At the LDA level, orthorhombic Mo<sub>4</sub>Rh<sub>3</sub>Pt [Cmm2, orthorhombic] shows a density of states within about 0.2 eV of the Fermi level of 0.632 states/eV per atom.

According to LAK, orthorhombic MoW<sub>2</sub> [Cmme, orthorhombic] has a density of states within about 0.2 eV of the Fermi level of 0.425 states/eV per atom.